Task: estimate the DFT-PBEsol result for Ge1 Si1 Ta1 Zr2 [Pmc21, #26].
Answer: volume 17.6 Å³ per atom